| crystal | symmetry | method | ρ(300 K) [uOhm cm] |
|---|---|---|---|
| Ru4RhAl5 | P4/mmm | r²SCAN | 9.0 |